1. amorphous InGaO_x (In/Ga = 1/5), O atom (bonded to 3 Ga; 2.84 Å from the defect) at an O vacancy holding one H (charge -1; as H on metal; the missing O was bonded to 3 Ga; nearest metals Ga at 1.6 Å, In at 1.8 Å, Ga at 2.1 Å, Ga at 3.1 Å and Ga at 3.4 Å): LAK on r²SCAN geometries (remark: such values missed their lab check; a learned potential made the glass; metals trap two of the electrons, and in HSE06 such forms are almost never as stable as charge +1) ¹⁷O C_Q 6.39 MHz
2. 2H-molybdenum disulfide, O at an interstitial site ($\mathrm{O_{i}}$), in the growth that favours it most, with chemical potentials relative to the elements of -1.84 eV for O: r²SCAN+rVV10 with HSE06 band edges (remark: a lower state may be missing; not checked against measurements) formation energy at the VBM for charge state 0 1.65 eV, defect formation energy at mid-gap 1.65 eV
3. YNiSi in Pnma, r2SCAN structure, axes b < a < c: HSE06 + Boltzmann transport with a constant mean free path (remark: the same calculation in r2SCAN missed its lab check; so anisotropic that a polycrystal's value can lie far from the mean) 1/(e·abs(mean R$_H$)) at 295 K 2.91 ×10²² cm⁻³, μ$_H$/λ at 295 K (mean free path λ in nm) 1.38 cm² V⁻¹ s⁻¹
4. amorphous Ga$_2$O$_3$ (a-Ga$_2$O$_3$), O atom (bonded to 3 Ga; 3.54 Å from the defect) (the higher in coupling of 2 such) at interstitial H (charge +1; as a hydroxyl; nearest metals Ga at 2.4 Å, Ga at 2.5 Å, Ga at 2.8 Å, Ga at 3.3 Å and Ga at 3.3 Å): LAK on r²SCAN geometries (remark: such values missed their lab check; a learned potential made the glass; includes a lasting rearrangement of the glass) ¹⁷O C_Q 5.52 MHz